First-principles data

Zr8Rh2CuAg [Pmmm], 1 + 1 superlattice by r2SCAN => ΔHf -0.35 eV/atom
lutetium copper silicide LuCuSi [P63/mmc] by PBEsol => ΔHf -0.67 eV/atom
Ti2Cd [I4/mmm] by PBEsol => ΔHf -0.10 eV/atom
hexagonal Lu2O3 by HSE06 => ΔHf -3.60 eV/atom [experiment: Lu2O3 (cubic, Ia-3): formation enthalpy -1878.2 kJ/mol (298 K)]
Ta3Ni2 intermetallic [I4/mmm] by HSE06 (remark: doubtful: it includes the strain energy of another functional's geometry) => ΔHf -0.16 eV/atom
LaYIr2AlGa2 [Cm], 1:1 superlattice by PBEsol => ΔHf -0.75 eV/atom
delafossite PtCoO2 by r2SCAN => ΔHf -1.10 eV/atom
niobium ruthenium germanide Nb2Ru3Ge2 [R3m] by TM (remark: doubtful: it includes the strain energy of another functional's geometry) => ΔHf -0.45 eV/atom
NaAgCdSe2 [P3m1] by PBEsol => ΔHf -0.57 eV/atom
Sc2NAs [R-3m] by HSE06 (remark: doubtful: it includes the strain energy of another functional's geometry) => ΔHf -1.60 eV/atom
TaFeNi2 [P4/mmm] by RPA@PBEsol (remark: doubtful: it includes the strain energy of another functional's geometry) => ΔHf -0.18 eV/atom
barium calcium magnesium antimonide BaCaMg4Sb4 [Cmme], 2:2 superlattice by PET-OMat-S (machine-learned potential) => ΔHf -0.62 eV/atom
Sr2Ni4GaGe [P21/m], 2 + 2 superlattice by r2SCAN => ΔHf -0.39 eV/atom
CaPb2Te3 [Immm] by PBEsol => ΔHf -0.79 eV/atom
MgGeSb2 [I-42d] by LDA (remark: doubtful: it includes the strain energy of another functional's geometry) => ΔHf -0.04 eV/atom
Ti2AgAu [P2/m], 4 + 4 superlattice by r2SCAN => ΔHf -0.22 eV/atom